Computed values

compound; case; theory; work function [eV]
Heusler Pd2ScSn; (110) face, slab thickness = 9.2 Å; r2SCAN+SOC; 4.0